formula & system & functional & remark & Li–F nearest-neighbour bond length for charge -1 [angstrom] \\
\hline
cubic CaF2 & Li at an interstitial site & r2SCAN meta-GGA & the guest may have taken a host atom's site; this charge state isn't settled & 1.72 \\